Calculated properties

| compound | theory | remark | thermochemical threshold energy at 0 K [eV] |
|---|---|---|---|
| dissociative electron attachment to gas-phase AlH(vinyl) yielding AlH⁻ and neutral C2H3 | r²SCAN-D4//ωB97X-D3(BJ) | not checked against measurements | 2.03 |